Calculated properties

Crystal, Case, Functional, Lattice constant a [Å], Unit-cell edge length b [Å], c-axis length [Å], Average nearest-neighbor distance at the 8-coordinate dopant site [Å], ΔV_atom/V_atom [%]
beta-FeSi2, "W(Fe) defect (site 2 of 2), substitution level 1/8", r2SCAN, 9.847, 7.815, 7.860, 2.507, 3.138